Task: estimate the DFT-r2SCAN result for ZrCuSiAs-type LaZnAsO (temperature: 300).
Answer: lattice thermal conductivity along [001] at 300 K obtained by solving the BTE with r2SCAN force constants 3.07 W/m·K

Q: What does DFT-r2SCAN give for MgSi$_{10}$C$_{10}$ (space group R3m) (temperature: 300)?
A: The lattice thermal conductivity along [001] at 300 K obtained by solving the BTE with r2SCAN force constants is 44.13 W/m·K.

Task: estimate the DFT-r2SCAN result for magnesium cyanamide (space group R$\bar{3}$m) (temperature: 300).
Answer: lattice thermal conductivity along [001] at 300 K obtained by solving the BTE with r2SCAN force constants 28.41 W/m·K

Task: estimate the DFT-r2SCAN result for ZnGa3SnN5 (space group P21) (temperature: 300).
Answer: lattice thermal conductivity along [001] at 300 K obtained by solving the BTE with r2SCAN force constants 51.44 W/m·K

Q: What does DFT-r2SCAN give for BeCN$_{2}$ (space group Cmc2$_{1}$) (temperature: 300)?
A: The lattice thermal conductivity along [001] at 300 K obtained by solving the BTE with r2SCAN force constants is 138.96 W/m·K.

Q: What does r²SCAN+rVV10 give for ordered In$_{0.25}$Al$_{0.75}$As (space group P$\bar{4}$3m) (temperature: 300)?
A: The lattice thermal conductivity along [001] at 300 K obtained by solving the BTE with r2SCAN force constants is 30.44 W/m·K.

Q: What does r²SCAN+D4 give for CdSb2I2 (space group R-3m) (temperature: 300)?
A: The lattice thermal conductivity along [001] at 300 K obtained by solving the BTE with r2SCAN force constants is 0.14 W/m·K.

Task: estimate the r²SCAN+rVV10 result for ordered Ge$_{0.5}$Si$_{0.5}$O$_{2}$ (space group Cmmm) (temperature: 300).
Answer: lattice thermal conductivity along [001] at 300 K obtained by solving the BTE with r2SCAN force constants 71.96 W/m·K

Q: What does DFT-r2SCAN give for MgAu$_{2}$O$_{4}$ (space group C2/c) (temperature: 300)?
A: The lattice thermal conductivity along [001] at 300 K obtained by solving the BTE with r2SCAN force constants is 7.29 W/m·K.

Task: estimate the DFT-r2SCAN result for CsKPdC$_{2}$ (space group C2/m) (temperature: 300).
Answer: lattice thermal conductivity along [001] at 300 K obtained by solving the BTE with r2SCAN force constants 9.79 W/m·K

Task: estimate the DFT-r2SCAN result for Al4B6O15 (space group R3) (temperature: 300).
Answer: lattice thermal conductivity along [001] at 300 K obtained by solving the BTE with r2SCAN force constants 22.58 W/m·K and κ$_{lat}$/α$_{linear}$ (r2SCAN, 300 K) 3.62 MW/m

Task: estimate the DFT-r2SCAN result for LaBeB$_{3}$O$_{7}$ (space group Pc) (temperature: 300).
Answer: lattice thermal conductivity along [001] at 300 K obtained by solving the BTE with r2SCAN force constants 9.88 W/m·K and κ$_{lat}$/α$_{linear}$ (r2SCAN, 300 K) 1.35 MW/m